Computed values

Within PBEsol, Al substituting for Si in Mg2GeSiN4 (Pc) (1 in 4) (remark: doubtful: the moment doesn't fit the electron count, so bands are partly filled on this k-mesh) is found to have a net spin moment of the cell of 0.804 μB and a largest spin moment on one atom of 0.086 μB.

Within PBEsol, As substituting for S in wurtzite CdS (P63mc) (1 in 24) (remark: doubtful) is found to have a net spin moment of the cell of 0.483 μB and a largest spin moment on one atom of 0.098 μB.